crystal  system  functional  mean static k value at fixed strain  long-axis (a) static dielectric constant, strain-clamped  static relative permittivity εr along the b axis at constant strain  κ along the polar axis c (static, fixed strain)
polar orthorhombic (Pca21) HfO2 with Na on 6.25% of the cation sites and compensating vacancies on 4.69% of the O sites  fully relaxed, single Hf30Na2O61 SQS  r2SCAN meta-GGA  24.2  20.4  23.4  29.0